DFT results

With HISS, we obtain for magnesium dibromide in No. 122 (on the lattice of MgCl2) a computed energy gap of 5.98 eV. In the lab, unstrained MgBr2 (P-3m1) shows a band gap of 8.2 eV.

With PBEsol, we obtain for BeHgS2 in No. 122 a longitudinal wave velocity of the polycrystalline aggregate of 4.503 km s⁻¹, a polycrystalline shear wave velocity of 2.371 km s⁻¹ and a Debye temperature (elastic) of 297.1 K.

With B3PW91, we obtain for LiHfIrGe in No. 216 (+3% shear strain between [001] and [110]) a computed direct gap Eg,dir of 2.458 eV.

Calculations on PtS2O8 in No. 12 with rVV10 yield a mh* (harmonic average over directions) of 3.939 mₑ, an isotropic shear modulus μ (Hill approximation) of 10.24 GPa, a Hill-averaged Young's modulus of 26.57 GPa and a Poisson's ratio (Hill) of 0.297.

With SG4, we obtain for NaScTiPbO6 in No. 146 (remark: doubtful: it includes the strain energy of another functional's geometry) an enthalpy of mixing ΔH_mix from the R3 end members NaScPb2O6 and NaScTi2O6 of 7.831 meV per atom.

With HSE06, we obtain for Cr2SnGe3 in No. 38 an atomic volume of 14.7 A^3/atom.

With PBEsol, we obtain for Zr2RuIn in P4/mmm (on the lattice of Zr2FeIn) a mean nearest-neighbour distance of 2.835 Å and an average nearest-neighbor distance at the 8-coordinate Ru site of 2.752 Å.

Calculations on Rb2PdF6 in No. 164 (at 5 GPa) with r2SCAN+D3(BJ) yield a wavenumber of the lowest-lying optical phonon at the Brillouin zone centre (negative if imaginary) of 105.9 cm^-1, an average high-frequency dielectric constant of 2.675, a polarization-averaged long-wavelength refractive index of 1.635 and a birefringence Δn (ne − no) of -0.044.

With PBEsol, we obtain for Na2Cu2ZrS4 in No. 12 an atomic volume of 18.0 A^3/atom.

Calculations on Hf5ZrAuSn in No. 25 with PBEsol yield a formation energy of -0.33 eV/atom.

Calculations on 3R-niobium(IV) sulfide (+3% shear strain between [11-20] and [0001]) with PBEsol+DMFT yield a largest long-lived d-shell local moment in the paramagnetic state of 0.252 μ_B, a largest unscreened (instantaneous) d-shell local moment of 1.690 μ_B and a m*/m_band of 1.185.

With r2SCAN, we obtain for Mg2Zn3Al in No. 166 (-1.6% biaxial strain in the (0001) plane) a computed energy gap of 0.00 eV.